Relaxed structures from a DFT study of N on C's site at the Si core of the 90° Shockley partial in SiC (F-43m)

They can include metastable forms and reference structures, such as a clean host or a free molecule. Learned potentials proposed many of the starting structures, and made any amorphous part.

The defect in the dipole's cell (C287NSi288, charge -1), relaxed in r2SCAN:
576
Lattice="15.0888 -15.1411 0.0158 16.9147 15.1411 -0.0209 0 0 12.3218" pbc="T T T"
C 12.052 -10.414 0.01
Si 13.833 -9.776 0.009
C 8.441 -7.881 0.017
C 13.82 -7.883 0.007
Si 15.605 -7.251 0.006
C 15.641 -5.364 0.005
C 20.925 -5.381 0.006
Si 22.696 -4.785 0.022
Si 6.601 -4.699 0.008
Si 12.091 -4.713 0.003
Si 17.427 -4.731 0.003
C 22.751 -2.9 0.024
C 27.845 -2.917 0.007
C 6.528 -2.803 0.004
C 12.192 -2.823 0.001
C 17.534 -2.844 0.001
Si 2.874 -2.197 0.009
Si 14.032 -2.199 0.004
C 2.615 -0.309 0.029
C 14.287 -0.313 0.007
Si 0.809 0.323 0.003
Si 6.043 0.363 0.014
C 16.281 2.214 -0.001
C 27.266 2.158 0.005
C 11.072 2.336 -0.004
Si 18.082 2.843 -0.005
Si 29.041 2.832 -0.006
Si 12.831 2.895 0
C 18.156 4.736 0.001
C 23.549 4.684 0.029
C 12.868 4.761 0.006
Si 25.349 5.332 0.005
Si 14.634 5.374 0.003
Si 19.951 5.355 0.005
C 9.34 7.239 -0.003
C 14.637 7.254 0.006
C 19.969 7.256 0.002
Si 11.106 7.85 0.019
Si 16.403 7.886 0
Si 21.758 7.887 0.006
C 11.081 9.713 0.047
C 16.364 9.775 -0.004
C 21.732 9.792 -0.004
Si 12.828 10.354 0.006
Si 18.129 10.408 -0.007
C 18.031 12.299 -0.015
Si 14.47 12.907 -0.018
Si 10.928 0.487 0.136
Si 23.539 2.757 0.065
Si 24.52 -2.323 0.171
C 25.056 -0.499 0.606
Si 8.839 0.514 1.142
C 26.591 -0.494 1.316
C 13.051 -12.935 1.547
Si 14.812 -12.293 1.55
C 14.737 -10.406 1.549
C 20.032 -10.37 1.532
Si 16.503 -9.768 1.548
C 11.127 -7.885 1.547
C 16.488 -7.884 1.545
C 21.776 -7.884 1.538
Si 12.926 -7.251 1.549
Si 18.258 -7.247 1.543
C 12.963 -5.353 1.548
C 18.289 -5.368 1.543
C 7.55 -5.295 1.546
Si 20.062 -4.75 1.546
Si 9.364 -4.659 1.518
Si 14.769 -4.727 1.544
C 20.146 -2.868 1.539
C 14.877 -2.838 1.548
C 9.406 -2.703 1.462
Si 11.347 -2.157 1.526
Si 16.693 -2.202 1.541
C 22.17 -0.381 1.49
C 16.935 -0.316 1.526
Si 18.758 0.314 1.497
Si 30.172 0.313 1.511
C 3.261 2.229 1.533
C 13.651 2.22 1.543
C 18.962 2.202 1.529
C 8.453 2.301 1.477
Si 20.793 2.806 1.533
Si 4.983 2.903 1.517
Si 10.209 2.948 1.525
Si 15.433 2.85 1.54
C 15.499 4.739 1.543
C 20.848 4.712 1.543
C 26.243 4.667 1.539
C 10.221 4.792 1.539
Si 6.697 5.401 1.508
Si 11.995 5.379 1.544
Si 17.279 5.368 1.541
C 17.293 7.261 1.541
C 22.668 7.254 1.549
Si 13.751 7.871 1.547
Si 19.073 7.89 1.54
C 13.715 9.749 1.549
C 19.043 9.789 1.536
Si 15.464 10.394 1.536
Si 20.822 10.428 1.534
C 15.371 12.281 1.524
Si 17.109 12.93 1.523
C 16.888 14.822 1.518
Si 11.128 -9.802 1.551
Si 23.546 -7.294 1.55
Si 7.544 -7.233 1.557
C 23.541 -5.447 1.559
Si 25.29 -4.838 1.625
C 3.825 -2.814 1.555
Si 21.919 -2.27 1.553
Si 26.964 -2.33 1.555
Si 5.605 -2.146 1.558
C 5.328 -0.26 1.604
C 11.748 -0.301 1.602
Si 3.473 0.344 1.561
Si 13.508 0.33 1.568
Si 26.265 2.729 1.553
Si 22.653 5.329 1.568
C 11.99 7.242 1.557
C 25.262 -2.995 1.715
C 24.382 2.108 1.657
Si 23.916 0.233 1.869
N 9.123 -0.248 2.896
Si 8.579 -2.139 3.024
C 29.279 -0.337 3.011
Si 21.335 0.271 3.019
Si 27.4 0.265 2.963
Si 7.58 2.948 3.014
C 7.583 4.797 3.043
C 15.715 -12.926 3.089
Si 17.463 -12.283 3.092
C 12.048 -10.421 3.089
C 17.394 -10.402 3.087
Si 13.831 -9.78 3.088
Si 19.148 -9.758 3.081
C 8.441 -7.883 3.096
C 13.82 -7.887 3.086
C 19.13 -7.888 3.083
Si 15.604 -7.253 3.085
Si 20.893 -7.272 3.08
Si 10.236 -7.23 3.084
C 15.641 -5.366 3.084
C 20.901 -5.417 3.085
C 10.257 -5.301 3.071
Si 22.666 -4.844 3.092
Si 12.081 -4.707 3.087
Si 17.427 -4.731 3.083
Si 6.656 -4.646 3.092
C 22.674 -3.019 3.089
C 27.848 -2.904 3.102
C 12.164 -2.808 3.097
C 17.532 -2.848 3.08
C 6.649 -2.659 3.087
Si 2.868 -2.198 3.088
Si 14.03 -2.192 3.091
Si 19.32 -2.221 3.077
C 2.625 -0.306 3.087
C 14.3 -0.313 3.113
C 19.544 -0.333 3.056
Si 0.822 0.324 3.071
Si 16.107 0.322 3.087
Si 10.907 0.375 3.092
C 11.017 2.243 3.061
C 16.288 2.213 3.078
C 21.658 2.159 3.096
C 27.242 2.163 3.065
C 5.83 2.341 3.068
Si 18.089 2.842 3.073
Si 29.029 2.821 3.061
Si 12.804 2.857 3.077
C 12.85 4.737 3.084
C 18.162 4.738 3.078
C 23.546 4.683 3.128
Si 25.349 5.328 3.086
Si 9.346 5.398 3.074
Si 14.626 5.364 3.082
Si 19.959 5.358 3.082
C 9.339 7.25 3.083
C 14.632 7.246 3.085
C 19.979 7.267 3.08
Si 11.109 7.846 3.102
Si 16.4 7.882 3.081
Si 21.772 7.902 3.085
C 11.091 9.698 3.129
C 16.362 9.772 3.077
C 21.765 9.832 3.075
Si 12.827 10.357 3.094
Si 18.126 10.406 3.074
C 18.028 12.297 3.064
Si 14.465 12.916 3.056
Si 6.018 0.489 3.192
Si 23.529 2.759 3.186
Si 24.353 -2.347 3.268
C 23.845 -0.514 3.731
Si 8.112 0.498 4.231
C 22.304 -0.501 4.404
C 26.734 -0.381 4.548
C 8.449 2.298 4.536
C 13.037 -12.938 4.622
Si 14.807 -12.298 4.628
C 14.733 -10.409 4.629
C 20.031 -10.366 4.629
Si 11.146 -9.779 4.63
Si 16.501 -9.771 4.627
C 11.136 -7.872 4.624
C 16.486 -7.887 4.626
C 21.778 -7.882 4.621
Si 18.255 -7.251 4.623
Si 23.547 -7.283 4.638
Si 7.543 -7.234 4.638
Si 12.932 -7.247 4.624
C 12.968 -5.353 4.622
C 18.283 -5.375 4.624
C 23.543 -5.43 4.645
C 7.55 -5.298 4.632
Si 20.056 -4.764 4.623
Si 9.363 -4.664 4.615
Si 14.772 -4.728 4.626
C 20.132 -2.891 4.621
C 3.812 -2.829 4.622
C 14.883 -2.843 4.625
C 9.4 -2.713 4.609
Si 21.901 -2.326 4.612
Si 26.958 -2.273 4.632
Si 16.695 -2.202 4.62
Si 5.577 -2.144 4.631
C 16.939 -0.318 4.622
Si 3.424 0.338 4.642
Si 13.444 0.344 4.642
Si 18.739 0.317 4.604
Si 30.152 0.31 4.571
C 3.256 2.23 4.62
C 13.64 2.224 4.621
C 18.951 2.208 4.617
Si 15.43 2.847 4.618
Si 20.774 2.821 4.621
Si 26.335 2.808 4.637
Si 4.98 2.909 4.619
Si 10.204 2.902 4.604
C 15.497 4.737 4.621
C 20.842 4.723 4.627
C 26.277 4.711 4.622
C 10.218 4.764 4.609
Si 22.646 5.341 4.648
Si 6.699 5.4 4.594
Si 11.99 5.369 4.627
Si 17.279 5.365 4.619
C 11.988 7.234 4.638
C 17.292 7.258 4.62
C 22.665 7.261 4.63
Si 13.75 7.866 4.627
Si 19.073 7.886 4.62
C 13.717 9.741 4.628
C 19.04 9.783 4.613
Si 15.464 10.396 4.616
Si 20.818 10.421 4.614
C 15.371 12.286 4.602
Si 17.111 12.932 4.602
C 16.891 14.824 4.584
Si 25.299 -4.827 4.684
C 25.277 -2.975 4.74
Si 11.301 -2.157 4.653
C 5.179 -0.277 4.672
C 11.55 -0.27 4.689
C 24.555 2.142 4.742
Si 24.985 0.26 4.954
C 7.845 -0.283 5.94
Si 21.508 0.261 6.049
C 10.267 -5.321 6.148
Si 8.327 -2.138 6.099
C 19.634 -0.337 6.103
C 29.361 -0.339 6.126
Si 27.565 0.264 6.082
C 21.689 2.16 6.138
C 5.878 2.256 6.143
Si 7.594 2.925 6.102
C 7.584 4.781 6.124
Si 9.348 5.386 6.149
C 18.034 12.3 6.145
Si 14.47 12.907 6.143
C 15.71 -12.926 6.17
Si 17.458 -12.283 6.172
C 12.052 -10.414 6.171
C 17.395 -10.397 6.168
Si 13.833 -9.776 6.171
Si 19.147 -9.742 6.163
C 8.441 -7.881 6.177
C 13.82 -7.882 6.168
C 19.136 -7.87 6.163
Si 15.605 -7.251 6.167
Si 20.904 -7.253 6.162
Si 10.237 -7.239 6.163
C 15.641 -5.364 6.167
C 20.925 -5.381 6.167
Si 22.697 -4.785 6.183
Si 6.602 -4.697 6.172
Si 12.09 -4.712 6.162
Si 17.427 -4.731 6.164
C 22.751 -2.901 6.185
C 27.845 -2.917 6.168
C 6.531 -2.801 6.165
C 12.191 -2.823 6.16
C 17.534 -2.844 6.162
Si 2.877 -2.196 6.172
Si 14.031 -2.199 6.162
Si 19.331 -2.217 6.153
C 2.625 -0.307 6.189
C 14.288 -0.313 6.162
Si 0.814 0.323 6.163
Si 16.094 0.326 6.151
Si 6.059 0.366 6.171
C 16.281 2.214 6.159
C 27.266 2.158 6.166
C 11.075 2.34 6.155
Si 18.082 2.843 6.155
Si 23.539 2.757 6.226
Si 29.041 2.832 6.155
Si 12.832 2.897 6.163
C 18.157 4.737 6.162
C 23.549 4.684 6.19
C 12.869 4.763 6.166
Si 25.349 5.333 6.166
Si 14.635 5.376 6.163
Si 19.951 5.355 6.165
C 9.341 7.24 6.158
C 14.638 7.255 6.167
C 19.969 7.256 6.163
Si 11.106 7.85 6.18
Si 16.404 7.887 6.161
Si 21.758 7.888 6.168
C 11.082 9.713 6.208
C 16.365 9.776 6.157
C 21.733 9.793 6.156
Si 12.828 10.354 6.166
Si 18.13 10.409 6.154
Si 24.52 -2.323 6.332
Si 10.915 0.493 6.308
C 25.056 -0.499 6.767
Si 8.823 0.501 7.329
C 26.591 -0.494 7.477
C 9.407 -2.735 7.61
C 8.451 2.314 7.627
C 13.052 -12.934 7.708
Si 14.813 -12.293 7.711
C 14.737 -10.405 7.71
C 20.033 -10.369 7.691
Si 11.128 -9.801 7.711
Si 16.504 -9.768 7.709
C 11.127 -7.884 7.707
C 16.489 -7.884 7.707
C 21.777 -7.886 7.697
Si 12.926 -7.25 7.71
Si 23.546 -7.294 7.711
Si 7.543 -7.232 7.719
Si 18.258 -7.247 7.704
C 12.962 -5.351 7.708
C 18.289 -5.369 7.704
C 23.541 -5.447 7.72
C 7.549 -5.298 7.708
Si 20.062 -4.751 7.707
Si 9.365 -4.663 7.672
Si 14.768 -4.726 7.705
C 20.146 -2.869 7.701
C 3.829 -2.811 7.715
C 14.875 -2.837 7.708
Si 21.919 -2.27 7.714
Si 26.964 -2.33 7.716
Si 11.338 -2.151 7.686
Si 16.691 -2.202 7.701
Si 5.615 -2.147 7.729
C 22.17 -0.381 7.651
C 16.934 -0.316 7.686
Si 3.486 0.345 7.722
Si 13.507 0.329 7.723
Si 18.757 0.313 7.657
Si 30.174 0.313 7.671
C 3.264 2.229 7.693
C 13.651 2.221 7.703
C 18.962 2.202 7.689
Si 26.265 2.729 7.714
Si 15.431 2.85 7.701
Si 20.792 2.806 7.694
Si 4.985 2.905 7.678
Si 10.206 2.944 7.687
C 15.499 4.738 7.703
C 20.848 4.712 7.704
C 26.242 4.667 7.7
C 10.222 4.793 7.699
Si 22.653 5.329 7.729
Si 6.699 5.399 7.667
Si 11.994 5.379 7.706
Si 17.279 5.368 7.702
C 11.99 7.242 7.717
C 17.293 7.261 7.702
C 22.667 7.253 7.71
Si 13.751 7.872 7.708
Si 19.074 7.89 7.701
C 13.715 9.749 7.71
C 19.043 9.789 7.697
Si 15.464 10.394 7.697
Si 20.823 10.43 7.696
C 15.372 12.281 7.684
Si 17.111 12.93 7.684
C 16.891 14.822 7.678
Si 25.29 -4.838 7.786
C 5.352 -0.257 7.769
C 11.762 -0.298 7.753
C 24.382 2.108 7.818
C 25.262 -2.995 7.876
Si 23.916 0.233 8.03
C 9.094 -0.281 9.058
Si 27.4 0.265 9.124
C 15.716 -12.926 9.249
C 12.048 -10.42 9.25
C 17.396 -10.402 9.248
Si 13.831 -9.779 9.248
Si 19.149 -9.758 9.242
C 13.82 -7.886 9.247
C 19.13 -7.888 9.243
Si 15.603 -7.253 9.246
Si 20.894 -7.274 9.241
Si 10.235 -7.228 9.245
C 15.64 -5.365 9.245
C 20.902 -5.418 9.246
C 10.255 -5.303 9.232
Si 12.078 -4.704 9.248
Si 17.426 -4.731 9.244
C 17.531 -2.847 9.241
Si 2.869 -2.199 9.248
Si 19.319 -2.221 9.238
Si 8.599 -2.112 9.183
C 2.629 -0.307 9.245
C 19.543 -0.333 9.217
C 29.28 -0.336 9.171
Si 0.824 0.324 9.23
Si 16.105 0.321 9.247
Si 21.335 0.271 9.18
C 11.018 2.238 9.222
C 16.287 2.212 9.239
C 27.242 2.163 9.226
C 5.826 2.348 9.23
Si 18.088 2.841 9.234
Si 29.03 2.822 9.221
Si 7.582 2.946 9.176
Si 12.796 2.853 9.238
C 12.85 4.736 9.245
C 18.162 4.737 9.239
C 7.583 4.798 9.204
Si 25.349 5.329 9.247
Si 9.346 5.398 9.235
Si 14.624 5.363 9.243
Si 19.958 5.358 9.243
C 14.631 7.245 9.246
C 9.339 7.25 9.244
C 19.978 7.266 9.241
Si 16.399 7.881 9.242
Si 21.771 7.902 9.246
C 16.362 9.771 9.238
C 21.763 9.829 9.236
Si 18.126 10.406 9.235
C 18.028 12.297 9.225
Si 14.465 12.916 9.217
Si 17.465 -12.284 9.253
C 8.441 -7.883 9.257
Si 22.666 -4.845 9.253
Si 6.653 -4.641 9.254
C 22.674 -3.019 9.25
C 27.848 -2.904 9.263
C 12.16 -2.805 9.258
C 6.645 -2.672 9.252
Si 14.025 -2.19 9.251
C 14.3 -0.311 9.273
Si 10.874 0.349 9.251
C 21.658 2.158 9.257
Si 23.529 2.759 9.346
C 23.546 4.683 9.289
Si 11.109 7.846 9.263
C 11.091 9.699 9.29
Si 12.827 10.357 9.255
Si 24.353 -2.347 9.429
Si 6.019 0.499 9.379
C 23.844 -0.514 9.892
Si 8.114 0.508 10.416
C 22.303 -0.501 10.565
C 26.734 -0.381 10.709
Si 30.152 0.31 10.731
C 8.441 2.317 10.714
C 16.891 14.824 10.743
C 13.037 -12.938 10.783
Si 14.807 -12.298 10.788
C 14.733 -10.409 10.79
C 20.031 -10.365 10.792
Si 11.145 -9.778 10.792
Si 16.501 -9.771 10.787
C 11.136 -7.871 10.786
C 16.486 -7.887 10.787
C 21.778 -7.883 10.783
Si 18.255 -7.252 10.784
Si 23.547 -7.284 10.798
Si 7.543 -7.234 10.798
Si 12.931 -7.245 10.785
C 12.967 -5.352 10.784
C 18.283 -5.375 10.785
C 23.543 -5.43 10.806
C 7.549 -5.302 10.793
Si 20.056 -4.764 10.783
Si 25.299 -4.827 10.845
Si 9.362 -4.665 10.782
Si 14.771 -4.727 10.787
C 20.132 -2.892 10.782
C 3.808 -2.832 10.784
C 14.882 -2.842 10.786
C 9.399 -2.735 10.783
Si 21.901 -2.327 10.773
Si 26.958 -2.273 10.793
Si 11.295 -2.155 10.814
Si 16.694 -2.202 10.781
Si 5.575 -2.149 10.785
C 5.165 -0.285 10.84
C 16.938 -0.318 10.784
Si 3.419 0.335 10.805
Si 13.445 0.342 10.805
Si 18.738 0.317 10.766
C 3.255 2.228 10.783
C 13.639 2.223 10.782
C 18.95 2.207 10.778
Si 15.429 2.846 10.779
Si 20.773 2.821 10.782
Si 26.335 2.808 10.798
Si 4.979 2.91 10.78
Si 10.201 2.9 10.759
C 15.496 4.736 10.782
C 20.841 4.722 10.788
C 26.277 4.712 10.783
C 10.218 4.764 10.771
Si 22.646 5.34 10.809
Si 6.7 5.398 10.755
Si 11.989 5.368 10.787
Si 17.278 5.365 10.78
C 11.988 7.235 10.799
C 17.291 7.257 10.781
C 22.664 7.259 10.791
Si 13.75 7.865 10.788
Si 19.072 7.885 10.781
C 13.717 9.741 10.789
C 19.038 9.781 10.774
Si 15.463 10.395 10.777
Si 20.816 10.419 10.774
C 15.37 12.286 10.763
Si 17.11 12.931 10.762
C 25.277 -2.975 10.901
C 11.575 -0.269 10.856
C 24.555 2.142 10.903
Si 24.986 0.26 11.115
C 7.822 -0.283 12.148
Si 21.508 0.261 12.211
Si 27.565 0.264 12.242
C 15.709 -12.926 12.331
Si 17.457 -12.282 12.333
C 17.394 -10.397 12.329
Si 19.147 -9.741 12.324
C 19.136 -7.87 12.325
Si 20.904 -7.253 12.323
Si 10.236 -7.238 12.328
C 10.266 -5.319 12.316
Si 19.331 -2.217 12.314
Si 8.323 -2.138 12.252
C 19.634 -0.337 12.264
C 29.361 -0.339 12.287
Si 16.094 0.326 12.315
C 21.689 2.16 12.299
C 5.874 2.255 12.307
Si 7.588 2.929 12.264
C 7.582 4.783 12.293
Si 9.348 5.386 12.308
